Computed values

Calculations on the Ge2TeS (10-1) surface [P21/m] (terminated by Te over Ge) with r2SCAN yield a mean of the two principal surface stresses (tension positive) of 0.3 N/m.
With r2SCAN+U, we obtain for the (001) surface of barium titanium oxide (Ba3Ti4O9) [C2] (terminated by Ti over 3 O) a mean of the two principal surface stresses (tension positive) of -2.9 N/m.
With r2SCAN, we obtain for the (130) surface of Ba3CaIr2O9 [C2/c] (ending in 3 O over Ba3CaIr2O3) a mean of the two principal surface stresses (tension positive) of 0.1 N/m.
With r2SCAN, we obtain for the (101) surface of BaNiGe [Pnma] (ending in Ba over BaGe) a mean of the two principal surface stresses (tension positive) of 0.6 N/m.